Q: What does r2SCAN give for Mo_i migration in niobium diboride (P6/mmm, hexagonal)?
A: The QTAIM (Bader) net atomic charge of Mo at the saddle point is 0.19 e, the transition-state molybdenum magnetic moment is 0 μ_B, the saddle-point relaxation volume is 26.2 Å3, the closest Mo-B contact in the saddle-point configuration is 2.07 Å and the closest Mo-Nb contact in the saddle-point configuration is 2.17 Å.